First-principles data

DFT (r2SCAN) run on tetragonal TiGa2 intermetallic (space group #141), (118) surface plane finished: surface energy σ = 1.4 J/m2
DFT (r2SCAN) run on orthorhombic Zr2Ni3 intermetallic (space group #43), (311) surface plane, non-spin-polarized finished: surface energy σ = 2.0 J/m2
r2SCAN+rVV10 run on (001)-oriented alpha-tetraarsenic tetrasulfide surface (remark: perhaps lowered by a distortion) finished: surface energy σ = 0.2 J/m2
DFT (r2SCAN) run on (01-12)-oriented rhombohedral copper gold sulfide CuAu31S16 surface (space group #166) (remark: perhaps lowered by a distortion) finished: surface energy σ = 0.6 J/m2
DFT (r2SCAN) run on tetragonal Ta4CoBe intermetallic (space group #124), (001) surface plane, non-spin-polarized finished: surface energy σ = 3.0 J/m2
DFT (r2SCAN) run on (023)-oriented orthorhombic zirconium gallium carbide Zr4GaC2 surface (space group #63) finished: surface energy σ = 2.0 J/m2
DFT (r2SCAN) run on (221)-oriented cubic scandium magnesium oxide Sc3MgO surface (space group #221) finished: surface energy σ = 1.4 J/m2
r2SCAN+rVV10 run on (001)-oriented monoclinic indium thorium selenide In2ThSe3 surface (space group #11) finished: surface energy σ = 0.2 J/m2
r2SCAN+D4 run on (010)-oriented triclinic VS2Cl2 surface (space group #2) finished: surface energy σ = 0.2 J/m2
DFT (PBEsol) run on (001)-oriented orthorhombic titanium beryllium nitride Ti4BeN2 surface (space group #63) finished: surface energy σ = 2.7 J/m2
DFT (r2SCAN) run on (11-20)-oriented rhombohedral SrCa6O(PO4)4 surface (space group #166) finished: surface energy σ = 0.8 J/m2
DFT (r2SCAN) run on (211)-oriented tetragonal barium tantalum oxynitride surface (space group #123) finished: surface energy σ = 1.2 J/m2
r2SCAN+rVV10 run on BiSbTe3 (space group R3m), (01-18) surface finished: surface energy σ = 0.3 J/m2
r2SCAN+rVV10 run on Cu2HgGeTe3S (space group Cm), (221) surface finished: surface energy σ = 0.5 J/m2
DFT (r2SCAN) run on Pb15Tm8CdSb8O48 (space group P1), (10-1) surface finished: surface energy σ = 0.8 J/m2
DFT (r2SCAN) run on (010)-oriented clinopyroxene CaZnGe2O6 surface finished: surface energy σ = 0.8 J/m2
DFT (r2SCAN) run on (0001)-oriented trigonal K3BiAs6Se12 surface (space group #147) (remark: may be polar) finished: surface energy σ = 0.2 J/m2
DFT (r2SCAN) run on Pd2AuHg (space group Fm-3m), (111) surface finished: surface energy σ = 1.2 J/m2
DFT (r2SCAN) run on NaSr2Ta3O9 (space group P-3m1), (02-21) surface finished: surface energy σ = 1.3 J/m2
r2SCAN+U run on BaSr2V2O8 (space group R-3m), (01-15) surface finished: surface energy σ = 0.7 J/m2
DFT (r2SCAN) run on Cr5Si (space group P-3m1), (10-11) surface finished: surface energy σ = 2.1 J/m2
DFT (r2SCAN) run on (001)-oriented γ-CuTi-type TiAg surface finished: surface energy σ = 1.0 J/m2
DFT (r2SCAN) run on (10-2)-oriented monoclinic Cu5GeO4 surface (space group #14) finished: surface energy σ = 0.5 J/m2
DFT (r2SCAN) run on (10-14)-oriented rhombohedral PbNi(BO3)2 surface (space group #148) finished: surface energy σ = 0.8 J/m2